Computed values

- SnZrSi2O7 [C2]: r²SCAN atomic volume 13 Å^3/atom
- MgZn4SeTe4 [R3m]: LDA atomic volume 27 Å^3/atom
- Au2MgSiSe2Te2 [C2]: PBEsol atomic volume 26 Å^3/atom
- InAl4N5 [R-3m], -0.8% (0001) biaxial strain: r²SCAN atomic volume 9 Å^3/atom
- SrCdCu4O6 [Pmm2], +3.6% (001) biaxial strain: PBEsol atomic volume 13 Å^3/atom
- CrF3 [R-3c]: HISS atomic volume 12 Å^3/atom
- Mg2Hg2S3Se [R3m]: MACE-MPA-0 (machine-learned potential) atomic volume 26 Å^3/atom
- Mg8Cu2AlZn [P422], uniaxial strain ε = +1% along [001]: r²SCAN atomic volume 19 Å^3/atom
- Ga4AsP3 [P-43m]: PBEsol atomic volume 21 Å^3/atom
- ReVB2 [Amm2]: PET-OMat-S (machine-learned potential) atomic volume 10 Å^3/atom
- XeBr2 [I4/mmm]: LDA atomic volume 39 Å^3/atom
- Lu3GaAlN5 [I4mm]: MS-B86bl atomic volume 12 Å^3/atom